Computed values

La<sub>3</sub>Au<sub>3</sub>AlGa<sub>5</sub> in Cm, #8 was studied in EV93, where its calculated VBM–CBM gap equals 0.00 eV.